Computed values

crystal	space group	system	functional	remark	result
monoclinic HfO<sub>2</sub>	#14	boron in an interstitial position, charge +2, spin 1/2, about C1 symmetry, nucleus: O with 4 Hf at 2.11 to 2.26 Å, 3.01 Å from the atom with the most spin	r2SCAN on HSE06 geometries	this charge is never the stable one	¹⁷O NQCC 0.51 MHz; site spin magnetisation (Voronoi-cell integration) 0.053 electrons
gas-phase reaction SnCpMe3 → SnMe3 + Cp	-	-	a collision-limit estimate on PBE0-D3(BJ)	not checked against measurements	upper-bound log10 k(p→∞) at 200 °C, with k in s⁻¹ -6.8; upper-bound log10 k(p→∞) at 300 °C, with k in s⁻¹ -2.3; upper-bound log10 k(p→∞) at 400 °C, with k in s⁻¹ 0.9
gas-phase reaction Ti(NEt2)(OMe)3 → Ti(NHEt)(OMe)3 + C2H4	-	-	transition-state theory on PBE0-D3(BJ)	not checked against measurements	common logarithm of the unimolecular rate coefficient in the high-pressure limit (s⁻¹), 200 °C -17.0; common logarithm of the unimolecular rate coefficient in the high-pressure limit (s⁻¹), 300 °C -11.7; common logarithm of the unimolecular rate coefficient in the high-pressure limit (s⁻¹), 400 °C -7.9
a-InGaZnO (In:Ga:Zn = 4:1:1)	-	O atom (neighbours Zn at 1.91 Å (which has 4 O), In at 2.10 Å (6 O), In at 2.24 Å (5 O), In at 2.36 Å (6 O); 3.84 Å from the defect) at an O vacancy holding one H (charge -1; as H on metal; the missing O was bonded to 2 In and 2 Ga; nearest metals Ga at 1.8 Å, Ga at 2.2 Å, In at 2.3 Å, In at 2.3 Å and Ga at 3.4 Å)	HSE06 ΔSCF on r2SCAN geometries	not checked against measurements; a learned potential made the glass; the structure isn't a minimum in HSE06; it may ionize in a larger cell; metals trap two of the electrons, and in HSE06 such forms are almost never as stable as charge +1; without the cell's charged background, about 0.2 eV higher per unit of positive charge	O 1s chemical shift in binding energy, referenced to the average of all O sites in the defect-free film -0.04 eV
gaseous SbH2(NEt2)	-	-	PBE0-D3(BJ)	-	closest Sb-H separation between the central atom and its ligands 1.711 Å; longest Sb-H bond length, centre to ligand 1.726 Å; distance from the central Sb to the ligand N atom 2.036 Å; IAO partial charge of the central Sb atom 0.56 e; Bader charge of the central Sb atom 1.19 e
amorphous In-Ga-Zn oxide (In:Ga:Zn = 1:4:1)	-	O atom (bonded to 1 In and 2 Ga; 3.64 Å from the defect) at interstitial H (charge +1; as a hydroxyl; nearest metals Ga at 2.4 Å, Ga at 2.6 Å, In at 2.6 Å, Ga at 2.8 Å and Ga at 2.9 Å)	DFT-r2SCAN	such values missed their lab check; a learned potential made the glass; includes a lasting rearrangement of the glass	¹⁷O quadrupole coupling C_Q (eQV_zz/h) 6.87 MHz; EFG asymmetry parameter η 0.22
the reaction CH3C(CH2)CH3* + O* → CH3C(CH2)CH2* + OH* on W(110)	-	-	rev-vdW-DF2	this method missed its lab check	energy barrier measured from the isolated adsorbed reactants 1.33 eV
isolated neutral H–Y atom pair	-	CM-frame energies, classical scattering off the repulsive wall of the lowest electronic state found	scalar-relativistic ωB97M-V	not checked against measurements	transport cross section at 100 eV 1.11 Å²; transport cross section at 300 eV 0.492 Å²; transport cross section at 1000 eV 0.161 Å²; transport cross section at 3000 eV 0.0506 Å²
normal Zn-O bond near the interface of a-HfO<sub>2</sub> on a-InGa<sub>3</sub>Zn<sub>2</sub>O<sub>8</sub>	-	0.3 Å into the amorphous HfO2 from interface 1, total charge 0, reaction: Zn-O + H2O → Zn-OH + H-O	DFT-r2SCAN	one path at one site in one model; not checked against measurements	energy of the reaction-path starting point relative to the neutral site and H<sub>2</sub>O at infinite separation -0.23 eV; relative energy of the transition state (zero: separated neutral site and H<sub>2</sub>O gas molecule) 0.86 eV; formation energy of the final state from the neutral site and gas-phase H<sub>2</sub>O 0.12 eV
RuTi	Pm-3m	W migration by the vacancy mechanism, on Ru's site, paired with a vacancy of Ru	optB86b-vdW on r2SCAN geometries	not checked against measurements	E<sub>b</sub>(solute–vacancy), with E<sub>b</sub> > 0 for attraction -0.04 eV
gaseous [ZnMe2]2	-	-	PBE0-D3(BJ)	-	magnitude of the dipole moment 0.01 D; E<sub>HOMO</sub> -7.27 eV; theoretical H-L gap 6.75 eV; zero point energy 371.1 kJ mol⁻¹; S⦵(298 K) 489 J/(mol K); harmonic wavenumber of the strongest infrared band 697 cm-1
amorphous InGaZnO<sub>4</sub> with a low mass density of 5.24 g cm⁻³	-	Zn atom (bonded to 4 O; 2.61 Å from the defect) at an O vacancy (charge 0; the missing O was bonded to 1 In, 1 Ga and 1 Zn; nearest metals Zn at 1.6 Å, Ga at 1.8 Å, In at 2.5 Å, Zn at 2.6 Å and In at 3.1 Å)	LAK on r2SCAN geometries	such values missed their lab check; a learned potential made the glass	C_Q(⁶⁷Zn) 9.2 MHz
YAu<sub>2</sub>Si<sub>2</sub>	#139	-	LAK	not checked against measurements	spin-summed Fermi surface area 17.3 Å⁻²; ⟨v<sub>F</sub>⟩ 8.90 ×10⁵ m/s; density of states at the Fermi level 0.242 states/(eV atom)
Ir	#225	unsupported (111) film with a thickness of 0.67 nm, made, 3 atomic planes, ordered array of 7.8 O adatoms per nm² on the upper surface	PBEsol on rescaled r2SCAN geometries	functionals differ widely on its moments	electronic density of states D(E<sub>F</sub>) per atom of the conducting material 1.34 states/(eV atom)
MoSi<sub>2</sub>	#139	freestanding [001]-oriented nanowire, 0.44 nm in diameter,, 9 atoms per unit cell, composition Mo<sub>3</sub>Si<sub>6</sub>	DFT-r2SCAN	partly reconstructed from the ideal cut; magnetic here, unlike the bulk, perhaps spuriously; another spin state competes	highest atom-resolved magnetic moment 0.70 μB; minimum local magnetic moment (negative if antiparallel to the largest) -0.03 μB; net total of the atom-resolved magnetic moments (9-atom cell) 1.04 μB
gas-phase dissociation BMeBr2⁺ → BBr2 + CH3⁺	-	-	ωB97M-V//ωB97X-D3(BJ)	not checked against measurements	E<sub>diss</sub> at 0 K 4.23 eV